First-principles data

ordered HgS$_{0.25}$Se$_{0.25}$Te$_{0.5}$ (P-42m, no. 111); PET-OMat-S (machine-learned potential) (remark: without LO-TO splitting); highest Γ-point phonon frequency: 202 cm⁻¹